DFT results

[r²SCAN molecular dynamics] bare W(110), one impact of a neutral 25 eV Kr atom, incident along the normal, aimed at a point 0.1 Å from the highest W atom, on a line that passes 0.10 Å from W at the top and 1.48 Å from W 2.1 Å below the top, slab at 0 K, depths below the host's highest atom, negative above it (remark: one trajectory, not a mean): instantaneous projectile kinetic energy (t = 1.3 fs) = 25.04 eV, instantaneous projectile kinetic energy (t = 9.8 fs) = 25.05 eV, instantaneous projectile kinetic energy (t = 18.4 fs) = 24.98 eV, instantaneous projectile kinetic energy (t = 27 fs) = 24.16 eV, instantaneous projectile kinetic energy (t = 36.2 fs) = 15.10 eV, instantaneous projectile kinetic energy (t = 42.6 fs) = 1.45 eV
[r²SCAN molecular dynamics] non-crystalline Al2O3 with F, in reconstructed form, one impact of a neutral 15 eV Ar atom, normal incidence, aimed at a point 0.1 Å from the middle of the widest gap between the top atoms, trajectory passing 0.39 Å from Al 1.4 Å below the top and 1.55 Å from O 0.9 Å below the top, slab at 0 K, depth measured down from the host's highest atom, negative above it (remark: one trajectory, not a mean; a learned potential made the glass): instantaneous projectile kinetic energy (t = 71.8 fs) = 1.72 eV, instantaneous projectile kinetic energy (t = 92.3 fs) = 1.91 eV, instantaneous projectile kinetic energy (t = 114.8 fs) = 1.92 eV
[r²SCAN molecular dynamics] surface-fluorinated monoclinic HfO2(-111) (F areal density 18.3 nm⁻²), one impact of a neutral 25 eV Ar atom, polar angle 55° from the surface normal, flight line 1.85 Å from F 1.2 Å over the top and 0.91 Å from F 0.9 Å over the top, slab temperature 0 K, depth = distance below the highest host atom, negative if above (remark: the total energy wasn't well conserved; one trajectory, not a mean): instantaneous projectile kinetic energy (t = 165.5 fs) = 3.10 eV
[r²SCAN molecular dynamics] clean (0001)-oriented ruthenium surface, one impact of a neutral 50 eV Ar atom, projectile launched perpendicular to the surface, aimed to miss one top-layer ruthenium atom by 1.49 Å and another by 1.54 Å, 0 K target, depths taken from the highest host atom, negative above it (remark: one trajectory, not a mean): instantaneous projectile kinetic energy (t = 0.8 fs) = 50.03 eV, instantaneous projectile kinetic energy (t = 5 fs) = 49.96 eV, instantaneous projectile kinetic energy (t = 9.2 fs) = 49.60 eV, instantaneous projectile kinetic energy (t = 13.4 fs) = 48.14 eV, instantaneous projectile kinetic energy (t = 17.8 fs) = 42.41 eV, instantaneous projectile kinetic energy (t = 22.7 fs) = 27.41 eV
[r²SCAN molecular dynamics] initially bare Cu(111), after adding 9.1 Cl per nm², one impact of a neutral 35 eV Ar atom, incident along the normal, aimed at a point 0.1 Å from the middle of the widest gap between the top atoms, on a line that passes 0.09 Å from Cu 0.5 Å below the top and 1.39 Å from Cu 2.5 Å below the top, slab at 0 K, depths below the host's highest atom, negative above it (remark: one trajectory, not a mean): instantaneous projectile kinetic energy (t = 38.1 fs) = 3.31 eV, instantaneous projectile kinetic energy (t = 54.5 fs) = 3.77 eV, instantaneous projectile kinetic energy (t = 69.4 fs) = 3.97 eV, instantaneous projectile kinetic energy (t = 84.1 fs) = 4.13 eV, instantaneous projectile kinetic energy (t = 98.6 fs) = 4.17 eV, instantaneous projectile kinetic energy (t = 113.1 fs) = 4.16 eV
[r²SCAN molecular dynamics] β-Si3N4(0001), bare and reconstructed, one impact of a neutral 25 eV C atom, normal incidence, impact parameters 1.78 Å to N (0.8 Å deep) and 0.46 Å to Si (1.9 Å deep), slab at 0 K, depth measured from the topmost host atom, positive inward (remark: one trajectory, not a mean): instantaneous projectile kinetic energy (t = 0.4 fs) = 25.25 eV, instantaneous projectile kinetic energy (t = 3.6 fs) = 25.56 eV, instantaneous projectile kinetic energy (t = 6.7 fs) = 25.83 eV, instantaneous projectile kinetic energy (t = 9.8 fs) = 24.86 eV, instantaneous projectile kinetic energy (t = 13.4 fs) = 8.87 eV, instantaneous projectile kinetic energy (t = 14.5 fs) = 3.00 eV